Simulation summary

According to PET-MAD-S 1.6 (machine-learned potential), BaCaIn₂Al₂Te₈ (P422, No. 89) ((001) in-plane biaxial strain of -2%) has an energy relative to the unstrained cell of 4.745 meV/atom and a mean in-plane stress, positive in tension of -1.101 GPa.

According to PBEsol+D3(BJ), SrCO3 (R3m) (+2% uniaxial strain along [1-100]) has an energy relative to the unstrained cell of 1.988 meV/atom and a uniaxial stress, positive in tension of 2.634 GPa.

At the PET-OMAD-S+D3(BJ) (machine-learned potential) level, orthorhombic SiS2 (Ibam) (+1.8% shear strain between [100] and [010]) shows an energy relative to the unstrained cell of 0.305 meV/atom and a shear stress of 0.245 GPa.

At the LDA level, Zn3TeS2 (I212121) (+1% biaxial strain in the (001) plane) shows an energy relative to the unstrained cell of 1.457 meV/atom and a mean in-plane stress, positive in tension of 1.184 GPa.

According to r2SCAN+D4, rock-salt BaO (Fm3̄m, No. 225) (+2.4% (001) biaxial strain, out-of-plane dimension fixed) has an energy relative to the unstrained cell of 11.72 meV/atom and a mean in-plane stress, positive in tension of 3.743 GPa.

According to PBEsol, magnesium cadmium mercury selenide (MgCd₂Hg₂Se₅) (I4̄m2, No. 119) (uniaxial strain ∥ [110]: -3.6%) has an energy relative to the unstrained cell of 2.557 meV/atom and a uniaxial stress, positive in tension of -0.757 GPa.

According to r2SCAN, chalcopyrite AgAlS2 (I-42d) (+1.2% biaxial strain in the (110) plane) has an energy relative to the unstrained cell of 1.976 meV/atom and a mean in-plane stress, positive in tension of 1.280 GPa.

At the r2SCAN level, Ca₅Se₄Te (I4/m, No. 87) ((001) in-plane biaxial strain of -1%) shows an energy relative to the unstrained cell of 2.172 meV/atom and a mean in-plane stress, positive in tension of -1.303 GPa.

At the SevenNet-l3i5 (machine-learned potential) level, orthorhombic GdScO₃ (uniaxial strain ∥ [100]: +1%) shows an energy relative to the unstrained cell of 0.841 meV/atom and a uniaxial stress, positive in tension of 2.112 GPa.

According to PBEsol+D3, rock-salt CdS (Fm3̄m, No. 225) (uniaxial strain ∥ [111]: -0.5%) has an energy relative to the unstrained cell of 0.150 meV/atom and a uniaxial stress, positive in tension of -0.479 GPa.

At the PBEsol level, LaY2LuO6 (P3m1) (-1% biaxial strain in the (0001) plane) shows an energy relative to the unstrained cell of 2.353 meV/atom and a mean in-plane stress, positive in tension of -2.777 GPa.

At the LDA level, CsO (Cmce) (+1.5% uniaxial strain along [010]) shows an energy relative to the unstrained cell of 0.497 meV/atom and a uniaxial stress, positive in tension of 0.515 GPa.

According to r2SCAN, lead titanium fluoride (PbTiF₆) (Fm3̄m, No. 225) (uniaxial strain ∥ [001]: -1.5%) has an energy relative to the unstrained cell of 2.060 meV/atom and a uniaxial stress, positive in tension of -2.262 GPa.

At the r2SCAN level, Mg₃Zn₃S₂Se₄ (Cm, No. 8) (uniaxial strain ∥ [010]: +2%) shows an energy relative to the unstrained cell of 1.872 meV/atom and a uniaxial stress, positive in tension of 1.274 GPa.

At the r2SCAN level, lanthanum bismuth aluminum oxide (LaBiAl₂O₆) (R3, No. 146) ((0001) in-plane biaxial strain of +1%) shows an energy relative to the unstrained cell of 3.005 meV/atom and a mean in-plane stress, positive in tension of 4.300 GPa.

According to PBEsol, stishovite (SiO2) (P42/mnm) (-2% uniaxial strain along [100]) has an energy relative to the unstrained cell of 3.194 meV/atom and a uniaxial stress, positive in tension of -6.426 GPa.

According to optB86b-vdW, 2H-BaNiO₃ (P6₃/mmc, No. 194) ((101̄0) in-plane biaxial strain of -0.75%) has an energy relative to the unstrained cell of 1.263 meV/atom and a mean in-plane stress, positive in tension of -1.694 GPa.

According to r2SCAN, GaAl₂PSb₂ (P3m1, No. 156) ((0001) in-plane biaxial strain of +2.4%) has an energy relative to the unstrained cell of 11.58 meV/atom and a mean in-plane stress, positive in tension of 2.839 GPa.

At the GFN1-xTB (tight binding) level, SiC (P-6m2) (-1% uniaxial strain along [0001]) shows an energy relative to the unstrained cell of 0.099 meV/atom and a uniaxial stress, positive in tension of -0.198 GPa.

According to PET-OMAD-S (machine-learned potential), In₄N₂PAs (Pm, No. 6) (strained +2.25% in shear between [010] and [001]) has an energy relative to the unstrained cell of 1.071 meV/atom and a shear stress of 0.713 GPa.

According to MACE-MPA-0 (machine-learned potential), strontium zinc gallium silicide (SrZn₂GaSi) (I4mm, No. 107) (uniaxial strain ∥ [100]: +1.6%) has an energy relative to the unstrained cell of 1.348 meV/atom and a uniaxial stress, positive in tension of 1.333 GPa.

At the GFN1-xTB (tight binding) level, c-BP (uniaxial strain ∥ [001]: -3.6%) shows an energy relative to the unstrained cell of 12.68 meV/atom and a uniaxial stress, positive in tension of -9.264 GPa.

According to MACE-MPA-0 (machine-learned potential), magnesium cadmium telluride (MgCd₂Te₃) (Cmc2₁, No. 36) (uniaxial strain ∥ [001]: -1.5%) has an energy relative to the unstrained cell of 1.214 meV/atom and a uniaxial stress, positive in tension of -0.709 GPa.

At the PBEsol level, tin carbide (SnC) (P4₂/mnm, No. 136) (ε = +1% along [001], all other strain components zero) shows an energy relative to the unstrained cell of 1.427 meV/atom and a uniaxial stress, positive in tension of 2.712 GPa.

According to PET-MAD-S 1.6 (machine-learned potential), Ti₄Ta₄CrMo intermetallic (P1̄, No. 2) (-3.6% (001) biaxial strain, out-of-plane dimension fixed) has an energy relative to the unstrained cell of 43.97 meV/atom and a mean in-plane stress, positive in tension of -12.42 GPa.

According to PBEsol, chalcopyrite AgAlSe2 (I-42d) (-1% uniaxial strain along [001]) has an energy relative to the unstrained cell of 0.221 meV/atom and a uniaxial stress, positive in tension of -0.290 GPa.

According to WC, potassium strontium tin sulfide (K₂SrSnS₄) (I4̄2m, No. 121) ((001) in-plane biaxial strain of -4.5%) has an energy relative to the unstrained cell of 20.16 meV/atom and a mean in-plane stress, positive in tension of -2.937 GPa.

According to r2SCAN+SOC, In₃Al₂PSb₄ (R3m, No. 160) ((0001) in-plane biaxial strain of +3%) has an energy relative to the unstrained cell of 17.82 meV/atom and a mean in-plane stress, positive in tension of 2.945 GPa.

According to B1WC, lithium strontium antimonide (Li₄SrSb₂) (R3̄m, No. 166) (strained +4.5% in shear between [11̄00] and [0001]) has an energy relative to the unstrained cell of 2.946 meV/atom and a shear stress of 0.912 GPa.

According to r2SCAN+D3(BJ), wolframite-type ScTaO4 (P2/c) (+2% uniaxial strain along [100], other dimensions held) has an energy relative to the unstrained cell of 4.220 meV/atom and a uniaxial stress, positive in tension of 5.810 GPa.

According to r2SCAN, RbScTe2 (P63/mmc) (+1.6% biaxial strain in the (0001) plane) has an energy relative to the unstrained cell of 3.510 meV/atom and a mean in-plane stress, positive in tension of 1.003 GPa.

According to r2SCAN+D3(BJ)-ATM, lithium yttrium chloride (LiYCl₄) (C2/m, No. 12) (uniaxial strain ∥ [010]: +2%) has an energy relative to the unstrained cell of 1.522 meV/atom and a uniaxial stress, positive in tension of 0.964 GPa.